First-principles data

Task: estimate the PBE result for P substituting for Si (site 2 of 4) in SnSi4 (C2/m) (1 in 24).
Answer: lattice parameter a 7.005 angstrom, unit-cell parameter b 4.024 angstrom, lattice parameter c 16.57 angstrom, average distance from the impurity site to the 4 nearest atoms 2.409 angstrom and ΔV_atom/V_atom -0.480 %

Q: What does HSE06@PBE give for NbO5Ta (P21/m)?
A: The computed min. direct gap is 4.691 eV.

Q: What does PBEsol give for cesium trichlorotitanate(III) (Pm-3m) (remark: not the ground state)?
A: The DOS within ~0.4 eV of E_F is 0.566 states/eV per atom, the electron spin polarization in an energy window around E_F is 95.28 % and the maximum spin magnetic moment on a single atom is 1.360 μ_B.

Task: estimate the TPSS result for the neutral N vacancy (Vac_{N}) (next to 3 V and 3 Zr) in N3TiVZr (P3m1) (supercell size: 24 atoms).
Answer: DOS within ~0.4 eV of E_F 0.496 states/eV per atom